{"formula": "α-cristobalite SiO2(101) with 4.9 single silanols per nm²", "case": "etch step (*O)3Zr(OH) + HF(g) → (*O)3ZrF + H2O(g) (HF replacing OH; Zr in place of the reacting Si atom), 1.63 nm² cell", "xc": "r²SCAN+rVV10", "remark": "a lower adsorbed state, with the proton already passed, may exist", "ZPE correction to E_ads (before reaction) [eV]": 0.08}
{"formula": "Si(100) (2×1) surface with two H per dimer, one on each dimer atom", "case": "reaction Si-H* + Hf(NEtMe)4 → Si-NEtMe* + HfH(NEtMe)3 (ligand's swap with surface hydrogen), 1.18 nm² slab cell", "xc": "r²SCAN+rVV10", "ΔZPE_ads before reaction [eV]": 0.01, "ΔZPE of reaction (separated reactants → separated products) [eV]": -0.01}
{"formula": "clean (-111)-oriented slab of monoclinic HfO2", "case": "etch step Cl2(g) → Cl (on 1 Hf and 1 O) + Cl (on 1 Hf) (Cl2 breaking its Cl-Cl bond), lateral cell area of 1.31 nm²", "xc": "r²SCAN+rVV10", "zero-point energy correction to the pre-reaction adsorption energy [eV]": 0.03, "difference in zero-point vibrational energy between the product and the separated reactants [eV]": 0.04}
{"formula": "clean AlN(10-10)", "case": "etch step *NH + HF(g) → F (on 1 Al) + *NH-H (HF splitting its H-F bond; once the site has reacted with 1 HF), lateral cell area of 0.93 nm²", "xc": "r²SCAN+rVV10", "zero-point energy correction to the pre-reaction adsorption energy [eV]": 0.05, "difference in zero-point vibrational energy between the product and the separated reactants [eV]": 0.14}